{"compound": "Ni2AuSn4", "space_group": "R-3m", "method": "DFT (r2SCAN)", "interband ε2 (3 eV)": 17, "interband ε2 (5 eV)": 6.3}
{"compound": "LaPtZn3", "space_group": "#63", "method": "DFT (r2SCAN)", "interband ε2 (3 eV)": 8.6, "interband ε2 (5 eV)": 6.8}